First-principles data

[r²SCAN] WCr2 [Fmmm]: lattice parameter a = 4.186 Å, b-axis lattice constant = 4.191 Å, c = 8.860 Å, D_calc = 12.30 g/cm³, nearest-neighbor distance averaged over all atoms = 2.536 Å, mean Cr–neighbor distance (14 nearest neighbors) = 2.729 Å
[mBEEF] B11 AgTi: theoretical E_gap = 0.00 eV
[LDA] Mo2SSe3 [P-1] (remark: doubtful: it includes the strain energy of another functional's geometry): ΔEf = -0.68 eV per atom
[HSE06] Hf2AlN [Immm, #71]: transverse sound velocity vt of the polycrystalline aggregate = 3.008 km s⁻¹, elastic Debye temperature θD = 396.6 K
[PBEsol] BaPdNiSi [R3m, #160], with the lattice vectors of BaPdNiGa: intrinsic resistivity at 300 K = 20.5 μΩ-cm
[SCAN] MgHfIrAl [F-43m]: photon energy at which the absorption coefficient reaches 10 μm⁻¹ = 1.817 eV, reflectivity at 589 nm = 48.88 %, refractive index n (λ = 589 nm) = 5.007, imaginary refractive index (589 nm) = 1.760, refractive index n (λ = 193 nm) = 1.691, imaginary refractive index (193 nm) = 2.572
[r²SCAN] ordered CdS0.4Se0.6 [Imm2, #44]: ΔEf = -0.78 eV per atom
[HSE03] AlB2 [P6/mmm, #191]: theoretical E_gap = 0.00 eV
[HSE06] K2AgOI [P4/mmm, #123]: D_calc = 4.036 g/cm³, nearest-neighbor distance averaged over all atoms = 2.679 Å, lattice parameter a = 5.699 Å, c = 4.167 Å, mean Ag-site bond distance (CN = 2) = 2.084 Å
[LDA] LaSc2Cu [P4mm, #99], with the lattice vectors of LaY2Cu: density of states within about 0.2 eV of the Fermi energy = 1.758 states/eV per atom, average band velocity magnitude at EF = 1.768 10⁵ m/s
[r²SCAN] Zr3MoC2N2 [P-6m2]: cell volume per atom = 11.7 Å³ per atom
[PBEsol] SrCa5Te6 [C2/m, #12] (remark: doubtful): average electron effective mass = 0.34 m0
[PET-OMAD-S+D3(BJ) (machine-learned potential)] Sb3GaSe4Te2 [Cm] (remark: doubtful: this method may have relaxed the cell to another structure than the given one): shear modulus (VRH average) = 19.03 GPa, isotropic Young's modulus in the Voigt–Reuss–Hill (VRH) scheme = 50.73 GPa
[r2SCAN+SOC] InGa3P3As [R3m, #160]: cell volume per atom = 22.2 Å³ per atom
[r²SCAN] Hf2PdSi2 [Immm, #71], under 3 GPa pressure: lowest zone-center optical phonon frequency (negative if imaginary) = 121.8 cm-1
[PBEsol] AuPt2 [C2/m]: ΔEf = 0.10 eV per atom